| Crystal | Symmetry | Method | Result |
|---|---|---|---|
| RhIrGa2 | Fm-3m | DFT-r2SCAN | Rh 4d projected DOS at the Fermi level (states/eV per Rh atom) 0.64; Ir 5d projected DOS at the Fermi level (states/eV per Ir atom) 0.46; Ga 4s projected DOS at the Fermi level (states/eV per Ga atom) 0.064; Ga 4p projected DOS at the Fermi level (states/eV per Ga atom) 0.13 |
| ordered Sn0.25Ge0.75Te | Pmn21 | DFT-HSE06 | calculated E_g (direct) 0.74 eV; calculated band gap including spin-orbit coupling 0.63 eV; calculated direct gap E_g,dir with spin-orbit coupling included 0.63 eV |
| K(NH3)OH | C2/m | r²SCAN+rVV10 | in-plane electron mass 0.51 m_e; electron effective mass for density of states calculations 0.50 m_e; 300 K effective density of conduction-band states N_C 8.8e+18 per cm³; gap to the next-higher conduction band 2.23 eV; hole mass 12 m_e; in-plane hole effective mass 15 m_e |
| Cs2LiNp3S8 | P1 | r²SCAN+rVV10 shifted to the HSE06 gap | refractive index n at 27° from [010] (λ = 589 nm) 2.01; refractive index at 589 nm approximately along c* 2.18; refractive index at 589 nm for light polarized at 4° to a 2.76 |